Calculated properties

Within r²SCAN, the S-doped Σ5 (001) twist grain boundary of fcc Rh (on Rh sites, solute coverage 2.77 atoms/nm²) (remark: the solute changed the boundary's structure) is found to have a shortest S–Rh interatomic distance of 2.20 Å, a Bader charge on the sulfur solute of -0.29 e and a GB expansion along the plane normal, referenced to the clean GB of 0.00 Å.